| compound | case | functional | remark | result |
|---|---|---|---|---|
| amorphous Al₂O₃/amorphous InGaZnO₄ heterostructure | added S atom (bonded to 3 Al at 2.16 to 2.29 Å; 5.3 Å into the amorphous Al2O3 from the interface) at an O vacancy with added S (charge 0; 5.3 Å into the amorphous Al2O3 from the interface) in a stack | HSE06 ΔSCF | atoms' shifts narrowly missed their lab check; one small model of the interface | core-level S 2p3/2 binding energy (on a scale that puts the mean O 1s line of the amorphous Al2O3 at 531 eV, calibrated to one measured line of each element) 161.42 eV |
| Cu(100) (clean surface) | S atom (bonded to H and C, and to 2 Cu of the surface) of intact adsorbed EtSH, 0.99 nm⁻² coverage | RPBE ΔSCF on r2SCAN+rVV10 geometries | its lab check passed, but had no case like this | EB(S 2p3/2) (EF = 0, calibrated to one experimental line) 163.98 eV |
| hydroxylated monoclinic ZrO2(-111), with 4.5 bridging OH per nm² | S atom (bonded to 3 O and C) of intact adsorbed MeSO3H, coverage 0.75 per nm² | r2SCAN ΔSCF on r2SCAN+rVV10 geometries | its lab check passed, but had no case like this; at best metastable, as a reacted form is lower; a bond of the surface opens | S 2p3/2 binding energy (referenced to the vacuum level of the adsorbate-free surface, calibrated to one measured line) 173.56 eV |